- missing O atom near the interface of amorphous Y₂O₃ with amorphous SiO₂, 5.6 Å into the amorphous SiO2 from interface 1, at a site bonded to 2 Si: HISS (remark: one site in one model; a metastable level in HSE06; includes a wider rearrangement of the stack; an unsure charge correction; the same calculation in HSE06 missed its lab check) (+2/+1) charge transition level above the a-Y₂O₃ VBM 3.10 eV